| Compound | Symmetry | System | Method | Remark | Result |
|---|---|---|---|---|---|
| Si self-diffusion along the Σ5 (210)[001] symmetric tilt grain boundary in diamond-cubic Si | - | charge 0 | PBEsol | not checked against measurements; not relaxed in its magnetic state | minimum activation energy over directions, referenced to bulk diffusion -0.82 eV |
| unpassivated Al(111) surface | - | reaction AlMe3 → AlMe2* + Me* (dissociative adsorption), 1.10 nm² cell | rev-vdW-DF2//r2SCAN+rVV10 | not checked against measurements | precursor-state adsorption energy before reaction (negative = bound) -0.65 eV; reaction energy with the separated reactants as the zero of energy, to the product -0.53 eV |
| cubic gallium(III) phosphide | - | Nb substitutional on Ga, charge +1, spin 1/2, about D2d symmetry, nucleus: P with 3 Ga at 2.39 to 2.41 Å and 1 Nb at 2.42 Å, 2.42 Å from the atom with the most spin, mean of 4 alike | PBEsol on HSE06 geometries | the isotropic part lacks core polarization; in a test radical the isotropic part was over 25% off the all-electron value | ³¹P isotropic hyperfine interaction a_iso -39.6 MHz; axial hyperfine parameter b of phosphorus-31 (with A∥ = a + 2b) -2.59 MHz |
| Si4O5N2 on Si(001) | - | Si atom (bonded to 3 O at 1.64 to 1.66 Å and 1 Si at 2.48 Å; 1.3 Å from the defect's centre; 4.2 Å into the amorphous Si4O5N2 from the interface) at an O vacancy (charge 0; 4.2 Å into the amorphous Si4O5N2 from the interface) in a stack | PBEsol ΔSCF on HSE06 geometries | atoms' shifts narrowly missed their lab check; one small model of the interface; the frozen core made Si's shifts 12% too large in test molecules; includes this model's interface dipole | Si 2p binding energy shift with respect to the average in the interior of defect-free silicon 3.17 eV; initial-state part of ΔE_B(Si 2p) w.r.t. the mean E_B of interior sites in the Si with the defect absent 1.60 eV; Si 2p XPS shift, screening part (ref. average peak position inside defect-free silicon) 1.57 eV |
| the intermediate in the aqueous cleavage of the Mo-N bond of MoO2(OH)-NHMoO2OH (a cluster model of the oxidised surface of a nitride of Mo) by HF with H3O⁺ | - | 3 further explicit waters, etchant at 1 mol/L, its parts already together, a path on which the metal first binds the new group; at this point: with the bond whole and a new group other than water on the metal | ωB97M-V/SMD//B3LYP-D4 | - | Wiberg index of the scissile Mo–N bond to the leaving group 0.48; q_IAO(central Mo) 1.91 e; IAO charge on the leaving N -0.91 e; Wiberg index of the Mo–F bond just formed 0.60 |
| gas-phase ligand-exchange reaction SiF3CH2CH3 + Zn(C2H5)2 → SiF2(CH2CH3)2 + Zn(C2H5)F | - | - | transition-state theory with Eckart tunneling on r2SCAN-D4//ωB97X-D3(BJ) | not checked against measurements | log₁₀[k_∞(100 °C)/(cm³ molec⁻¹ s⁻¹)] -29.5; log₁₀[k_∞(200 °C)/(cm³ molec⁻¹ s⁻¹)] -26.7; log₁₀[k_∞(300 °C)/(cm³ molec⁻¹ s⁻¹)] -24.8; log₁₀[k_∞(400 °C)/(cm³ molec⁻¹ s⁻¹)] -23.4 |
| ReCoB | Pnma | - | TASK | not checked against measurements; the lattice has imaginary phonons at 295 K in one or more functionals | ρλ along the a axis at constant λ 23.0 ×10⁻¹⁶ Ω m²; resistivity–mean free path product for transport along b, constant-λ approximation 8.36 ×10⁻¹⁶ Ω m²; resistivity–mean free path product for transport along c, constant-λ approximation 16.6 ×10⁻¹⁶ Ω m²; ρλ averaged over directions at constant λ 13.4 ×10⁻¹⁶ Ω m² |
| aqueous complexation of the [Cu(H2O)4]⁺ cation by the C6H8N3O2⁻ anion to produce [Cu(C6H8N3O2)(H2O)] + 3 H2O | - | ligand, in any protonation state: L-histidinate | DLPNO-CCSD(T)/CBS//B3LYP-D4 plus ωB97M-V/SMD solvation with no outer waters | the same calculation in ωB97M-V/SMD missed its lab check; the method's mean absolute error on like measurements is 9.5 log units | log10 of the stability constant at 25 °C 17.0 |
| zinc migration along a Σ5 [001](210) symmetric tilt grain boundary of bcc-Mo | - | - | PBEsol | the same calculation in r2SCAN missed its lab check; may depend on the cell's width | Zn_Mo–V_Mo pair migration barrier along [1-20] 2.84 eV; migration activation energy E_m of interstitial(cy) Zn parallel to [001] 1.16 eV; migration activation energy E_m of interstitial(cy) Zn parallel to [1-20] 2.16 eV |
| bare (110) face of InP | - | C atom (in CH3; bonded to 3 H, and to In of the surface) of the adsorbed product of the step AlMe3 → AlMe2* + Me*, coverage 0.68 per nm² | PBEsol ΔSCF on r2SCAN+rVV10 geometries | its lab check passed, but had no case like this; the product may have lower forms | C 1s BE (vs. E_vac of the adsorbate-free surface, one-point calibration to experiment) 287.95 eV |
| Ir(100) surface carrying 27.2 adsorbed fluorine atoms per nm², with no termination before adsorption | - | removal of one surface atom as IrF4(g), 1.18 nm² cell | r2SCAN+rVV10 | not checked against measurements; a rebuilt layer, which a real surface needn't reach; an upper bound | energy required for removal at the least strongly held site found, any ligands being taken from the surface 1.72 eV |
| single O2 molecule in an interstitial position in low-density (4.75 g/cm³) amorphous InGaZnO4 | - | Fermi level at the conduction band minimum, against O2 gas | HISS | a learned potential made the glass; not checked against measurements, and a related check on crystals missed; without dispersion | standard deviation of the formation energy across sites adjacent to voids in charge state 0 0.01 eV; standard deviation of the formation energy across sites adjacent to voids in charge state -1 0.27 eV; standard deviation of the formation energy across sites adjacent to voids in charge state -2 0.33 eV |
| (001)-oriented polar orthorhombic ZrO2 (space group Pca2_1) between short-circuited titanium-terminated TiN(111) electrodes | - | 8 cation planes thick, rock-salt TiN strained to fit the film, abrupt single-domain model, polarization counted from cubic fluorite, with 1/2 O removed for each outermost cation at its top interface, polarized toward the top interface | PBEsol on r2SCAN+rVV10 geometries | not checked against measurements; a band edge is near the Fermi level in r2SCAN+rVV10, so carriers may spill into the film | out-of-plane E-field in the film (negative if depolarizing) -2.8 MV/cm |
| amorphous ternary oxide containing indium and zinc in a mole ratio of 1 to 5 | - | O atom (bonded to 1 In and 3 Zn; 3.14 Å from the defect) at an O vacancy (charge 0; the missing O was bonded to 1 In and 3 Zn; nearest metals Zn at 1.7 Å, In at 1.8 Å, Zn at 2.1 Å, Zn at 2.2 Å and Zn at 3.2 Å) | LAK on r2SCAN geometries | such values missed their lab check; a learned potential made the glass; includes a lasting rearrangement of the glass | ¹⁷O quadrupole coupling constant (C_Q) 3.28 MHz |
| amorphous Si28B24N54C8H10 cell representing SiBCN with 8 at.% H | - | reaction B-C + HBr → B-Br + H-C of one molecule with one B-C bond, at one 1.61 Å bond picked for a low transition state and for a low product, with the attacked B bonded to 2 N and 1 C, and the leaving C to 4 B at angles of 109°, 111° and 118° to the bond | PBE0-D3(BJ) on r2SCAN+rVV10 geometries | the glass is a bond-switching model; this glass's gap and easiest reactions may be those of defects | calculated supercell bandgap at the Γ point prior to insertion of the molecule 3.82 eV; calculated Γ-point band gap of the supercell in the pre-reaction complex 3.82 eV; calculated HOMO–LUMO gap of the transition-state cell at Γ 3.85 eV; calculated Γ-point band gap of the product supercell 3.89 eV |
| V_As near the HfO2/GaAs(110) interface | - | 5.0 Å into the GaAs from interface 1, the upper (110) face of GaAs against HfO2, at a site bonded to 4 Ga | HSE06 | one site in one model; a metastable level; this method missed its lab check; includes rebonding | defect level above the GaAs VBM for a change of charge from +1 to 0 with atoms frozen in the initial-state geometry 1.24 eV; energy gained by relaxing the defect in charge state 0 from the geometry of charge state +1 0.45 eV; defect level above the GaAs VBM for a change of charge from 0 to +1 with atoms frozen in the initial-state geometry 0.36 eV; energy gained by relaxing the defect in charge state +1 from the geometry of charge state 0 0.43 eV; 1D configuration coordinate offset ΔQ, charge states +1/0 6.0 amu^½ Å |
| hexagonal lanthana | - | Mn substitutional on La, charge 0, spin 2, about C1 symmetry, nucleus: La with 7 O at 2.36 to 2.75 Å, 4.03 Å from the atom with the most spin, mean of 2 alike | PBEsol on HSE06 geometries | - | local spin population from Voronoi analysis 0.006 electrons |
| gas-phase abstraction Rh(EtCp)(cod) + OH → Rh(cyclo[CH2CH2CHCHCH2CHCHCH])(EtCp) + H2O | - | cod: 1,5-cyclooctadiene | transition-state theory with Eckart tunneling on ωB97M-V//ωB97X-D3(BJ) | not checked against measurements | log10 of the per-collision reaction probability at 100 °C in the high-pressure limit -4.2; log10 of the per-collision reaction probability at 200 °C in the high-pressure limit -4.1; log10 of the per-collision reaction probability at 300 °C in the high-pressure limit -4.0; log10 of the per-collision reaction probability at 400 °C in the high-pressure limit -3.9 |
| gas-phase oxygen atom transfer (OAT) reaction of RhH(PF3)3 with N2O forming RhH(O)(PF3)3 and N2 | - | - | ωB97X-D3(BJ) | - | activation entropy at 298 K and 1 bar relative to the separated reactants on the singlet surface -130.1 J/(mol K); ΔZPE‡ (singlet, relative to separated reactants) -8.0 kJ/mol |
| uncovered (110) face of tungsten | - | band of the bend of NH bonded to C and two W (mixed with the bend of CH bonded to two C and W; the higher in wavenumber of 2 such; 2 modes per cell) at the reacting site after the step aniline → NHPh* + H* (aniline dissociates at a bond to H), 1.1 nm² cell | rev-vdW-DF2 | not checked against measurements; the product may have lower forms | absolute IR intensity A per cell (E-field perpendicular to the surface) 3.0 km/mol |
| amorphous mixed oxide of indium, gallium and zinc in the atomic proportions 1:2:1 | - | Zn atom (bonded to 4 O; 3.93 Å from the defect) at an O vacancy holding one H (charge -1; as H on metal; the missing O was bonded to 2 In and 1 Ga; nearest metals Zn at 1.6 Å, Ga at 1.7 Å, In at 2.3 Å, In at 2.5 Å and In at 3.7 Å) | LAK on r2SCAN geometries | such values missed their lab check; a learned potential made the glass; metals trap two of the electrons, and in HSE06 such forms are almost never as stable as charge +1 | ⁶⁷Zn quadrupole coupling C_Q (eQV_zz/h) 18.5 MHz |
| amorphous In-Ga-Zn oxide (In:Ga:Zn = 2:3:1) | - | In atom (bonded to 5 O; 3.86 Å from the defect) at an O vacancy holding one H (charge +1; as H on metal; the missing O was bonded to 2 In, 1 Ga and 1 Zn; nearest metals Ga at 2.1 Å, In at 2.2 Å, Zn at 2.3 Å, In at 2.9 Å and Ga at 3.5 Å) | HSE06 on r2SCAN geometries | such values missed their lab check, which had only other elements; a learned potential made the glass | ¹¹⁵In C_Q 178 MHz |
| W at a Σ = 13 (431)[-111] symmetric tilt GB in face-centred cubic Cu | - | substituting on the most open Cu site, one solute atom per 0.98 nm² | r2SCAN | this method missed its lab check | segregation energy from substitutional solution in bulk copper (negative when the solute is bound) -0.47 eV |
| (101)-oriented α-cristobalite SiO2 with 4.9 single surface silanol groups per square nanometer | - | etch step (*O)2(*S)SiF + HF(g) + NH3(g) → (*O)2SiF2 + *SH + NH3(g) (HF breaking the Si-S back bond, with NH3 as the proton's relay; S in place of one of the site's O neighbours), 1.63 nm² cell | HSE06-D3(BJ)//r2SCAN+rVV10 with a ωB97M-V cluster correction | r2SCAN+rVV10 missed its lab check on barriers; a proton is already shared or passed in the adsorbed state | reaction barrier measured from the adsorbed initial state 1.14 eV; overall barrier height (greatest energy of any state above any preceding one, desorption steps included) 1.43 eV |
| amorphous ternary oxide containing gallium and zinc in a mole ratio of 5 to 1 | - | Zn atom (bonded to 5 O; 2.60 Å from the defect) at interstitial H (charge -1; as a hydroxyl; nearest metals Ga at 2.4 Å, Ga at 2.5 Å, Ga at 2.5 Å, Ga at 2.6 Å and Zn at 2.6 Å) | HSE06 on r2SCAN geometries | such values missed their lab check; a learned potential made the glass; metals trap two of the electrons; includes a lasting rearrangement of the glass | ⁶⁷Zn quadrupole coupling C_Q (eQV_zz/h) 18.7 MHz |
| H2S/zb-ZnS(110) (one molecule per top-layer Zn, 1/3 dissociated into SH and H) | - | band of the S-H stretch of SH bonded to Hf and Zn (2 modes per cell) at the reacting site after the step S-H* + HfCl4 → S-HfCl3* + HCl, 1.2 nm² cell | PBEsol | the product may have lower forms | average length of the bonds undergoing the stretching vibration 1.356 angstrom |
| Si DB backed by three O atoms near the Si(110)/SiO2 interface | - | 4.3 Å into the amorphous SiO2 from interface 2, total charge 0, reaction: Si-H + H′2 → Si-H′ + HH′ | r2SCAN | one path at one site in one model; the same calculation in HSE06 missed its lab check | barrier for the forward reaction 2.42 eV; activation energy for the reverse reaction, E_a,r 2.50 eV; ΔE = E_final − E_initial -0.09 eV |
| amorphous mixed oxide of indium, gallium and zinc in the atomic proportions 1:3:2 | - | Ga atom (bonded to 4 O; 3.48 Å from the defect) at interstitial H (charge +1; as a hydroxyl; nearest metals Ga at 2.3 Å, Zn at 2.4 Å, Zn at 2.5 Å, Zn at 2.7 Å and Ga at 2.9 Å) | r2SCAN | not checked against measurements; a learned potential made the glass; includes a lasting rearrangement of the glass; without the cell's charged background, about 0.2 eV higher per unit of positive charge; with the core hole its sign may differ | Ga 1s binding energy shift without final-state effects, relative to the Ga average in the defect-free film 0.54 eV; ΔE_B(Ga 1s, initial state) with respect to the same site in the defect-free cell 0.13 eV |
| amorphous mixed oxide of indium, gallium and zinc in the atomic proportions 2:1:2 | - | O atom (bonded to 1 In, 1 Ga and 1 Zn; to 1 In, 1 Ga and 2 Zn without the defect; 2.84 Å from the defect) at an O vacancy (charge +2; the missing O was bonded to 1 In, 1 Ga and 1 Zn; nearest metals Zn at 2.7 Å, Zn at 2.7 Å, Ga at 2.8 Å, In at 3.1 Å and Ga at 3.6 Å) | HSE06 on r2SCAN geometries | such values missed their lab check; a learned potential made the glass; includes a lasting rearrangement of the glass; the sign means little, as η is near 1 | ¹⁷O quadrupole coupling constant (C_Q) -4.85 MHz |
| N on Ge's site with added H near the interface of pseudomorphic Si0.5Ge0.5 on Si(001) | - | 3.1 Å into the Si0.5Ge0.5 from interface 1 | HSE06 | one site in one model; this method missed its lab check | isotropic 73Ge hyperfine parameter at the most spin-polarized atom in charge state -1 -233.8 MHz |
| Ag(111) surface carrying 10.4 adsorbed fluorine atoms per nm², with no termination before adsorption | - | 0.86 nm² cell | r2SCAN+rVV10 | a rebuilt layer, which a real surface needn't reach | q_F from Bader charge analysis, averaged over added F with 3 Ag in the first coordination shell -0.70 e; average F–Ag distance for added F with 3 bonded Ag neighbours 2.302 angstrom |
| luzonite Ga3AlAs4 | P-43m, no. 215 | Pt in an interstitial position, an ordered alloy | HSE06 | a lower state may be missing; spin-orbit coupling matters here, and is left out; less sure for a partly filled d or f shell; this method missed its lab check | (+/0) charge transition level above the VBM 0.23 eV; (+/0) charge transition level below the CBM 1.44 eV |